{"compound": "an intermediate of the gas-phase ligand exchange MoCp2Cl2 + AlCl3 → MoCpCl3 + AlCpCl2", "system": "singlet, with both the old and the new bonds", "method": "ωB97M-V//ωB97X-D3(BJ)", "remark": "not checked against measurements; spin-contaminated", "enthalpy at 298 K with respect to the infinitely separated reactants [kJ/mol]": 42.3}